With HSE06 hybrid DFT, we obtain for the N-vacancy pair (N_O–V_O) in hafnia (Pca2₁) (q = 0, S = 1/2, 3-fold and 4-fold coordinated O sites with mean Hf–O distances of 2.10 and 2.18 Å, approximate C1 symmetry) (remark: the electron may be partly the host's own) a total spin population on the Hf atoms of 0.63 electrons, a total spin population on the N atoms of 0.06 electrons and a total spin population on the O atoms of 0.31 electrons.